Calculated properties

With r2SCAN, we obtain for NaCu4F8 (C2/m, monoclinic) a calculated band gap E_g of 0.0 eV.
Calculations on Ca4AsTe2Cl (P2/m) with HSE06 yield a calculated band gap E_g of 1.7 eV.
Calculations on La3Pd2Au9 (Immm, orthorhombic) with HSE06 yield a calculated band gap E_g of 0.0 eV.
Calculations on CsTlZnBr4 (P21/m) with HSE06 yield a calculated band gap E_g of 4.5 eV.